First-principles data

According to DD-PBE0 on HSE06 geometries, a substitutional nickel impurity at the titanium site in rutile TiO2 in P4_2/mnm, No. 136 (charge +2, spin 1, about Cs symmetry, nucleus: Ni with 6 O at 1.85 to 1.87 Å, part of the defect, 1.86 Å from the atom with the most spin) (remark: transition-metal guests' couplings missed their lab check; a lower, rearranged state exists; the ground state is unsure; much of the isotropic part may be the PAW potential's error; the orbital term is left out, and may be large) has an isotropic component of the nickel-61 hyperfine tensor of 16.3 MHz. According to PBEsol on HSE06 geometries, Ni on Hf's site in HfSiO4 in I41/amd (charge -1, spin 3/2, about Cs symmetry, nucleus: Ni with 6 O at 1.99 to 2.13 Å, part of the defect and with the most spin) (remark: transition-metal guests' couplings missed their lab check; much of the isotropic part may be the PAW potential's error; the orbital term is left out, and may be large) has an isotropic component of the nickel-61 hyperfine tensor of 52.0 MHz. At the r2SCAN on HSE06 geometries level, Ni on Si's site in Si2N2O in Cmc21 (charge -2, spin 1, about C1 symmetry, nucleus: Ni with 1 O at 1.88 Å and 3 N at 1.93 to 1.96 Å, part of the defect and with the most spin) (remark: transition-metal guests' couplings missed their lab check; much of the isotropic part may be the PAW potential's error; the orbital term is left out, and may be large) shows an isotropic component of the nickel-61 hyperfine tensor of 38.9 MHz.